DFT results

Task: estimate the PBEsol + transition-state theory with r²SCAN vibrations result for Al on Ca's site paired with one Ca vacancy in Al4Ca [I4/mmm] (remark: the same calculation in r2SCAN missed its lab check on diffusion in compounds; a lower path may exist).
Answer: log10 of the basal-plane defect diffusion coefficient in cm²/s at 300 °C -19.6

Q: What does PBEsol + transition-state theory with r²SCAN vibrations give for the Si vacancy on Ni/Si-terminated fluorite NiSi2(331) (ideal cut, lowest-energy termination) (remark: the same calculation in r2SCAN missed its lab check on pure metals' adatoms; this ideal face wouldn't be stable in equilibrium)?
A: The log10[D_d (cm²/s)] across [-110] at T = 300 °C is -14.3.

Task: estimate the r²SCAN + transition-state theory with r²SCAN vibrations result for interstitial Ru in RuSi [Pm-3m] (remark: this method missed its lab check on diffusion in compounds; a lower path may exist).
Answer: lg D of the migrating defect, D in cm² s⁻¹, 300 °C -8.1

Q: What does RPBE + transition-state theory with r²SCAN vibrations give for the Al vacancy on Al/Cu-terminated θ-CuAl2(101) (top atoms shifted to the lowest form found in the cut's own cell) (remark: the same calculation in r2SCAN missed its lab check on pure metals' adatoms; its lowest form is Al vacancy plus Al on Cu's site plus Cu on Al's site; this form of the face wouldn't be stable in equilibrium; the path runs obliquely to this direction)?
A: The log₁₀(D_∥ / cm² s⁻¹) of the defect at 300 °C, parallel to [-1-11] is -7.6.

Q: What does PBEsol + transition-state theory with r²SCAN vibrations give for substitutional Al on the Ti sublattice paired with a single Ti vacancy in Al3Ti [I4/mmm] (Al3Ti-type structure) (remark: the same calculation in r2SCAN missed its lab check on diffusion in compounds)?
A: The log10 of the basal-plane defect diffusion coefficient in cm²/s at 300 °C is -28.0.

Task: estimate the r²SCAN + transition-state theory with r²SCAN vibrations result for a Hf-site vacancy (V_Hf) in HfAl [Cmcm] (remark: this method missed its lab check on diffusion in compounds; uses lower magnetic states in which it wasn't relaxed).
Answer: base-10 logarithm of the c-axis defect diffusivity in cm²/s at 300 °C -18.1

Task: estimate the r²SCAN + transition-state theory with r²SCAN vibrations result for substitutional W on the Si sublattice paired with a single Si vacancy in W5Si3 [I4/mcm] (remark: this method missed its lab check on diffusion in compounds; a lower path may exist).
Answer: base-10 logarithm of the c-axis defect diffusivity in cm²/s at 300 °C -33.3

Q: What does PBEsol + transition-state theory with r²SCAN vibrations give for V_NiV_Si in Ni2Si [Pnma] (remark: the same calculation in r2SCAN missed its lab check on diffusion in compounds; a lower path may exist)?
A: The base-10 logarithm of the a-axis defect diffusivity in cm²/s at 300 °C is -10.8.

Q: What does RPBE + transition-state theory with an assumed prefactor give for the Al adatom on fcc Al(311) (ideal cut) (remark: the same calculation in r2SCAN missed its lab check; no saddle was resolved above the path's highest minimum; the saddle point is unconfirmed)?
A: The log₁₀(D_∥ / cm² s⁻¹) of the defect at 300 °C, parallel to [0-11] is -5.0, the lg(δD) for surface mass transport along [0-11], δD in cm³/s, T = 100 °C is -17.2, the lg(δD) for surface mass transport along [0-11], δD in cm³/s, T = 300 °C is -14.9 and the lg(δD) for surface mass transport along [0-11], δD in cm³/s, T = 400 °C is -14.3.

Q: What does RPBE + transition-state theory with r²SCAN vibrations give for the Zr adatom on Al/Zr-terminated CrB-type ZrAl(001) (ideal cut) (remark: the same calculation in r2SCAN missed its lab check on pure metals' adatoms; its lowest form is Zr on Al's site plus Al adatom; uses lower magnetic states in which it wasn't relaxed; this ideal face wouldn't be stable in equilibrium)?
A: The log₁₀(D_∥ / cm² s⁻¹) of the defect at 300 °C, parallel to [100] is -15.7.

Task: estimate the RPBE + transition-state theory with r²SCAN vibrations result for interstitial Pt (Pt_i) in Pt2Al3 [P-3m1] (remark: the same calculation in r2SCAN missed its lab check on diffusion in compounds; a lower path may exist).
Answer: base-10 logarithm of the c-axis defect diffusivity in cm²/s at 300 °C -25.4

Task: estimate the r²SCAN + transition-state theory with r²SCAN vibrations result for the Ni vacancy on Al-terminated D513 Ni2Al3(10-10) (bulk-truncated surface, most stable termination) (remark: this method missed its lab check on pure metals' adatoms; its lowest form is Al vacancy plus Al on Ni's site; a lower path may exist).
Answer: log₁₀(D_∥ / cm² s⁻¹) of the defect at 300 °C, parallel to [010] -21.2, log10 surface mass diffusivity δD [cm³/s], stoichiometric crystal, [010] direction, 100 °C -43.6, log10 surface mass diffusivity δD [cm³/s], stoichiometric crystal, [010] direction, 300 °C -31.2 and log10 surface mass diffusivity δD [cm³/s], stoichiometric crystal, [010] direction, 400 °C -27.7

Task: estimate the RPBE + transition-state theory with r²SCAN vibrations result for the Al vacancy on Al-terminated D023 Al3Zr(110) (bulk-truncated surface, most stable termination) (remark: the same calculation in r2SCAN missed its lab check on pure metals' adatoms).
Answer: log₁₀(D_∥ / cm² s⁻¹) of the defect at 300 °C, parallel to [-110] -11.5, log10 surface mass diffusivity δD [cm³/s], stoichiometric crystal, [-110] direction, 100 °C -33.1, log10 surface mass diffusivity δD [cm³/s], stoichiometric crystal, [-110] direction, 300 °C -24.8 and log10 surface mass diffusivity δD [cm³/s], stoichiometric crystal, [-110] direction, 400 °C -22.4

Q: What does RPBE + transition-state theory with r²SCAN vibrations give for substitutional Si on the Sc sublattice paired with a single Sc vacancy in ScSi [Cmcm] (remark: the same calculation in r2SCAN missed its lab check on diffusion in compounds; its lowest form is 2 × Sc vacancy plus Si interstitial; a lower path may exist)?
A: The base-10 logarithm of the a-axis defect diffusivity in cm²/s at 300 °C is -16.4.

Task: estimate the RPBE + transition-state theory with r²SCAN vibrations result for interstitial Si (Si_i) in Ru2Si [Pnma] (remark: the same calculation in r2SCAN missed its lab check on diffusion in compounds; a lower path may exist).
Answer: base-10 logarithm of the c-axis defect diffusivity in cm²/s at 300 °C -9.2

Q: What does r²SCAN + transition-state theory with r²SCAN vibrations give for V_TiV_Si in TiSi [Pnma] (remark: this method missed its lab check on diffusion in compounds; uses lower magnetic states in which it wasn't relaxed)?
A: The base-10 logarithm of the a-axis defect diffusivity in cm²/s at 300 °C is -18.5.

Q: What does RPBE + transition-state theory with r²SCAN vibrations give for a lattice vacancy (V_Ru) in Ru [P63/mmc] (remark: the same calculation in r2SCAN missed its lab check on diffusion in compounds, but not in pure metals)?
A: The base-10 logarithm of the c-axis defect diffusivity in cm²/s at 300 °C is -20.2.

Q: What does RPBE + transition-state theory with r²SCAN vibrations give for the Lu adatom on LuSi(001) (CrB prototype, Lu/Si termination) (unreconstructed surface) (remark: the same calculation in r2SCAN missed its lab check on pure metals' adatoms; this ideal face wouldn't be stable in equilibrium)?
A: The log₁₀(D_∥ / cm² s⁻¹) of the defect at 300 °C, parallel to [100] is -14.4, the log10 surface mass diffusivity δD [cm³/s], stoichiometric crystal, [100] direction, 100 °C is -48.5, the log10 surface mass diffusivity δD [cm³/s], stoichiometric crystal, [100] direction, 300 °C is -34.9 and the log10 surface mass diffusivity δD [cm³/s], stoichiometric crystal, [100] direction, 400 °C is -31.1.

Q: What does PBEsol + transition-state theory with r²SCAN vibrations give for the Lu vacancy on Al/Lu-terminated C15 Al2Lu(110) (ideal cut, lowest-energy termination) (remark: the same calculation in r2SCAN missed its lab check on pure metals' adatoms; this ideal face wouldn't be stable in equilibrium)?
A: The log₁₀(D_∥ / cm² s⁻¹) of the defect at 300 °C, parallel to [-110] is -10.5, the log10 surface mass diffusivity δD [cm³/s], stoichiometric crystal, [-110] direction, 100 °C is -29.8, the log10 surface mass diffusivity δD [cm³/s], stoichiometric crystal, [-110] direction, 300 °C is -22.7 and the log10 surface mass diffusivity δD [cm³/s], stoichiometric crystal, [-110] direction, 400 °C is -20.8.

Task: estimate the RPBE + transition-state theory with r²SCAN vibrations result for atomic Ni adsorbed on the Al/Ni-terminated (211) facet of NiAl (structure type CsCl) (unreconstructed surface) (remark: the same calculation in r2SCAN missed its lab check on pure metals' adatoms; its lowest form is Ni on Al's site plus Al adatom).
Answer: log₁₀(D_∥ / cm² s⁻¹) of the defect at 300 °C, parallel to [01-1] -10.1, log10 surface mass diffusivity δD [cm³/s], stoichiometric crystal, [01-1] direction, 100 °C -30.0, log10 surface mass diffusivity δD [cm³/s], stoichiometric crystal, [01-1] direction, 300 °C -22.9 and log10 surface mass diffusivity δD [cm³/s], stoichiometric crystal, [01-1] direction, 400 °C -21.0

Q: What does PBEsol + transition-state theory with r²SCAN vibrations give for interstitial Si (Si_i) in HfSi [Pnma] (remark: the same calculation in r2SCAN missed its lab check on diffusion in compounds)?
A: The base-10 logarithm of the c-axis defect diffusivity in cm²/s at 300 °C is -16.4.

Task: estimate the RPBE + transition-state theory with r²SCAN vibrations result for substitutional Mo on the Al sublattice paired with a single Al vacancy in Al5Mo [R-3c] (remark: the same calculation in r2SCAN missed its lab check on diffusion in compounds).
Answer: base-10 logarithm of the c-axis defect diffusivity in cm²/s at 300 °C -19.8

Q: What does r²SCAN + transition-state theory with r²SCAN vibrations give for the Rh vacancy on Si-terminated B20 RhSi(110) (bulk-truncated surface, most stable termination) (remark: this method missed its lab check on pure metals' adatoms; a lower path may exist)?
A: The log10[D_d (cm²/s)] across [001] at T = 300 °C is -19.5, the log₁₀ δD (surface mass transport, cm³/s, 100 °C, across [001], stoichiometric) is -47.5, the log₁₀ δD (surface mass transport, cm³/s, 300 °C, across [001], stoichiometric) is -33.8 and the log₁₀ δD (surface mass transport, cm³/s, 400 °C, across [001], stoichiometric) is -30.0.

Q: What does PBEsol + transition-state theory with r²SCAN vibrations give for the calcium adatom on the calcium-terminated (111) face of C15-phase Al2Ca (most stable of the surface-atom displacements tried in the original surface cell) (remark: the same calculation in r2SCAN missed its lab check on pure metals' adatoms; this form of the face wouldn't be stable in equilibrium)?
A: The log10 D of the defect itself, not weighted by its concentration, in cm²/s at 300 °C is -4.5, the log₁₀ δD (surface mass transport, cm³/s, 100 °C, stoichiometric) is -27.4, the log₁₀ δD (surface mass transport, cm³/s, 300 °C, stoichiometric) is -20.8 and the log₁₀ δD (surface mass transport, cm³/s, 400 °C, stoichiometric) is -19.0.